DFT results

[DFT (r2SCAN)] Zr3SiO8 [I-42m, tetragonal] (remark: the crystal is unstable): energy given off on taking up solid Al = 1.52 eV per Al atom